Calculated properties

Formula & Symmetry & Method & Cell volume per atom [Å^3/atom] \\
\hline
RhPt$_{2}$Zn$_{5}$ & I4/mmm, no. 139 & r2SCAN & 13.9 \\
Nb$_{14}$InSn & Cmmm, no. 65 & r2SCAN & 18.4 \\
V$_{11}$FeB$_{8}$ & P2/m, no. 10 & r2SCAN & 9.7 \\
ordered Hf$_{0.5}$Ti$_{0.5}$Mo$_{7}$ & Cmmm, no. 65 & r2SCAN & 15.9 \\
Li$_{6}$Mg$_{3}$Tl & P2$_{1}$/m, no. 11 & r2SCAN & 19.8 \\
Rb$_{2}$YPuO$_{6}$ & Fm$\bar{3}$m, no. 225 & r²SCAN+U & 15.7 \\
C$_{14}$H$_{9}$F$_{5}$N$_{2}$O$_{2}$ & P2$_{1}$, no. 4 & r²SCAN+rVV10 & 9.7 \\
Ca$_{2}$YbRuO$_{6}$ & P2$_{1}$/c, no. 14 & r2SCAN & 12.5 \\